According to rev-vdW-DF2//r²SCAN+rVV10, the reaction Hf(NMe2)4 → HfC8H24N4(H)* (in which the surface's O-H bond parts, with what it took from the surface in brackets; Hf(NMe2)4 = tetrakis(dimethylamido)hafnium) on a-HfO₂ with a surface OH coverage of 6.7 per nm² (in-plane cell area 1.19 nm²) (remark: r2SCAN+rVV10 missed its lab check on barriers; from a constrained structure, not a true saddle; one patch of a glass that a learned potential made) has an energy of the transition state with respect to the separated reactants of -1.87 eV.
At the optB88-vdW//r²SCAN+rVV10 level, the reaction O-H* + MoO2Cl2 → O-MoO2Cl* + HCl at a full inhibitor layer of ethanol (bound by EtOH + OH* → C2H5O* + H2O; 5.4 per nm²) on a-Al₂O₃ with a surface OH coverage of 7.2 per nm² (in-plane cell area 1.11 nm²) (remark: not checked against measurements; one patch of a glass that a learned potential made; the slab has a lower form) shows an energy of the transition state with respect to the separated reactants of -0.30 eV, an ETS − EIS, with the adsorbed state as initial state (IS) of 0.61 eV, a reaction energy from the separated reactants to the adsorbed products of -0.37 eV and a ΔE, separated reactants → separated products of -0.58 eV.
At the rev-vdW-DF2//r²SCAN+rVV10 level, the reaction MoCl5 → MoCl5* (between the inhibitors) at a full inhibitor layer of butylamine (bound by BuNH2 → C4H10N* + ½ H2; 5.9 per nm²) on clean Mo(110) (in-plane cell area 1.54 nm²) (remark: not checked against measurements; the inhibitors move aside, over an unknown barrier; the top may be a constrained point on the way into the layer) shows an energy of the transition state with respect to the separated reactants of 1.05 eV.
According to optB88-vdW//r²SCAN+rVV10, the reaction Hf(NMe2)4 → Hf(NMe2)3* + NMe2* (Hf(NMe2)4 = tetrakis(dimethylamido)hafnium) at a full inhibitor layer of methanethiol (bound by MeSH → CH3S* + ½ H2; 8.1 per nm²), less one molecule per cell, on clean W(110) (in-plane cell area 1.48 nm²) (remark: not checked against measurements; a higher saddle may lie on the way; an unconfirmed saddle; the inhibitors move aside, over an unknown barrier; the reference layer relaxed to a lower form) has an energy of the transition state with respect to the separated reactants of 2.80 eV, an ETS − EIS, with the adsorbed state as initial state (IS) of 3.77 eV and an inhibitor-induced shift in transition-state energy (inhibited minus uninhibited surface, each at its best site) of 5.76 eV.
According to r²SCAN+rVV10, the reaction SiH2(NEt2)2 → SiH(NEt2)2* + H* (SiH2(NEt2)2 = bis(diethylamino)silane) at a full inhibitor layer of aniline (bound by aniline → C6H6N* + ½ H2; 1.9 per nm²) on clean Ru(0001) (in-plane cell area 1.57 nm²) (remark: not checked against measurements) has an energy of the transition state with respect to the separated reactants of -2.39 eV, an ETS − EIS, with the adsorbed state as initial state (IS) of 0.04 eV and a reaction energy from the separated reactants to the adsorbed products of -2.46 eV.
At the r²SCAN+rVV10 level, the reaction O-H* + Mo(NtBu)2(NMe2)2 → O-Mo(NtBu)2(NMe2)* + HNMe2 (Mo(NtBu)2(NMe2)2 = bis(tert-butylimido)bis(dimethylamido)molybdenum) at a full inhibitor layer of butylphosphonic acid (bound by BuPO3H2 + OH* → PC4H10O3* + H2O; 3.4 per nm²), less one molecule per cell, on a-SiO₂ with a surface OH coverage of 4.1 per nm² (in-plane cell area 1.45 nm²) (remark: not checked against measurements; a lower path may exist; one patch of a glass that a learned potential made; the slab has a lower form) shows an energy of the transition state with respect to the separated reactants of -0.17 eV and an ETS − EIS, with the adsorbed state as initial state (IS) of 0.83 eV.
At the optB88-vdW//r²SCAN+rVV10 level, the reaction [C2F3O2]* + Ru(tmm)(CO)3 → [C2F3O2]Ru(tmm)(CO)2* + CO (Ru(tmm)(CO)3 = tricarbonyl(trimethylenemethane)ruthenium) at a full inhibitor layer of CF3COOH (bound by CF3COOH → C2O2F3* + ½ H2; 6.1 per nm²) on clean Cu(111) (in-plane cell area 1.48 nm²) (remark: not checked against measurements; a higher saddle may lie on the way; a spectator ligand has slipped on or left its metal) shows an energy of the transition state with respect to the separated reactants of 2.07 eV and an ETS − EIS, with the adsorbed state as initial state (IS) of 2.51 eV.
According to optB88-vdW//r²SCAN+rVV10, the reaction Ru(PhEt)(Et-chd) → Ru(PhEt)* + Et-chd* (Ru(PhEt)(Et-chd) = (1-ethyl-1,4-cyclohexadiene)(ethylbenzene)ruthenium) at a full inhibitor layer of 3-hexyne (bound by hexyne → C6H9* + ½ H2; 2.8 per nm²), less one molecule per cell, on clean TiN(100) surface (in-plane cell area 1.78 nm²) (remark: not checked against measurements; a spectator ligand has slipped on or left its metal; from a constrained structure, not a true saddle) has an energy of the transition state with respect to the separated reactants of 0.96 eV, an ETS − EIS, with the adsorbed state as initial state (IS) of 2.19 eV and an inhibitor-induced shift in transition-state energy (inhibited minus uninhibited surface, each at its best site) of 0.99 eV.
According to ωB97M-V//r²SCAN+rVV10, the reaction N-H* + HfCpCl3 → N-Hf(C5H5)Cl2* + HCl (HfCpCl3 = trichloro(cyclopentadienyl)hafnium) at a full inhibitor layer of acetylacetone (enol) (bound by Hacac + NH2* → C5H7O2* + NH3; 3.4 per nm²), less one molecule per cell, on non-crystalline Si₃N₄ with 4.3 surface NH₂ and 4.3 surface NH per square nanometer (in-plane cell area 1.16 nm²) (remark: not checked against measurements; from a constrained structure, not a true saddle; its edge-sharing tetrahedra may be unusually reactive; one patch of a glass that a learned potential made; the slab has a lower form) has an energy of the transition state with respect to the separated reactants of 1.07 eV, an ETS − EIS, with the adsorbed state as initial state (IS) of 2.14 eV and an inhibitor-induced shift in transition-state energy (inhibited minus uninhibited surface, each at its best site) of 1.79 eV.
According to HSE06-D3(BJ)//r²SCAN+rVV10, the reaction O-H* + HfCl4 → O-HfCl3* + HCl at a full inhibitor layer of acetylacetone (enol) (bound by Hacac + OH* → C5H7O2* + H2O; 3.1 per nm²) on a-Ta₂O₅ with a surface OH coverage of 4.7 per nm² (in-plane cell area 1.27 nm²) (remark: not checked against measurements; one patch of a glass that a learned potential made; the slab has a lower form) has an energy of the transition state with respect to the separated reactants of -1.14 eV, an ETS − EIS, with the adsorbed state as initial state (IS) of 0.73 eV, an inhibitor-induced shift in transition-state energy (inhibited minus uninhibited surface, each at its best site) of 0.42 eV, a reaction energy from the separated reactants to the adsorbed products of -1.91 eV and a ΔE, separated reactants → separated products of -1.52 eV.
According to r²SCAN on r²SCAN+rVV10 geometries, the reaction Si-OH + NH3 → Si-NH2 + H2O of one molecule with one Si-OH bond in amorphous SiO₂ with one OH group per six Si atoms (Si₃₆O₇₅H₆ model) (for cleavage of one typical Si–O bond of length 1.61 Å, Si center bound to 4 O, departing O bound to 1 H and 1 Si, Si–O–H angle 125°) (remark: barely checked against measurements; the glass is a bond-switching model; probably about 0.2 eV too low, to judge by coupled cluster on molecules) has an energy of the activated complex relative to the free gas and the bare glass of 1.47 eV and an activation barrier ΔE‡ referenced to the molecule's most stable precursor state at the bond of 1.39 eV.